Calculated properties

- ordered Sn₀.₅Ge₀.₅S₀.₅Se₀.₅ in Pmmn: DFT (r2SCAN) (remark: doubtful: it includes the strain energy of another functional's geometry) heat of formation -0.26 eV atom⁻¹
- ordered CsK₀.₅Rb₀.₅TeSe₂ in Cm: hybrid DFT (HSE06) heat of formation -0.93 eV atom⁻¹
- Ca-La-Ir compound Ca₂LaIr in Pnma: DFT-PBEsol heat of formation -0.34 eV atom⁻¹
- V-Mo-Cr compound V₂Mo₃Cr₄ in P3̄m1: DFT-PBEsol heat of formation -0.03 eV atom⁻¹
- Sc-Ru-Ir compound Sc₃Ru₂Ir in P4/mmm: DFT (r2SCAN) heat of formation -0.78 eV atom⁻¹
- Au-Cu compound Au₄Cu₃ in I4/mmm: DFT (r2SCAN) heat of formation -0.03 eV atom⁻¹
- ordered Ni₅AlSe₁.₅S₀.₅ in Amm2: SevenNet-l3i5 (machine-learned potential) (remark: doubtful: it includes the strain energy of another functional's geometry) heat of formation -0.44 eV atom⁻¹
- Cu-Al compound Cu₅Al₁₁ in P4mm: hybrid DFT (HSE06) heat of formation -0.06 eV atom⁻¹
- ordered BaIn₀.₅Ga₁.₅O₄ in R3̄m: DFT (r2SCAN) heat of formation -2.13 eV atom⁻¹
- ordered Ta₀.₅Nb₁.₅Au in Imma: PET-MAD-S 1.6 (machine-learned potential) heat of formation -0.13 eV atom⁻¹
- Ta2TiO6 in Cm: vdW-DF2 (remark: doubtful: it includes the strain energy of another functional's geometry) heat of formation -3.20 eV atom⁻¹
- NaBC in P6₃/mmc: hybrid DFT (HSE06) heat of formation -0.06 eV atom⁻¹
- Ba2WO5 in Pnma: mBEEF (remark: doubtful: it includes the strain energy of another functional's geometry) heat of formation -2.93 eV atom⁻¹
- TiAuAl in P63/mmc: r2SCAN+D3(BJ)+SOC (remark: doubtful: it includes the strain energy of another functional's geometry) heat of formation -0.58 eV atom⁻¹
- Hf-Ti-Ni-Pd compound Hf₄Ti₄Ni₃Pd in Pm: vdW-DF-cx (remark: doubtful: it includes the strain energy of another functional's geometry) heat of formation -0.34 eV atom⁻¹
- PbAtI in Cm: rVV10 heat of formation -0.84 eV atom⁻¹